Compound, Case, Theory, Remark, Transition level above valence band of amorphous ZrO2 (+1/0) [eV]
O-deficient site (V_O) with added F close to the a-ZrO2/a-Al2O3 interface, "depth in a-Al2O3 = 0.9 Å, relative to interface 1", r2SCAN meta-GGA, one site in one model; the glass itself may hold the carrier; the same calculation in HSE06 missed its lab check, 3.90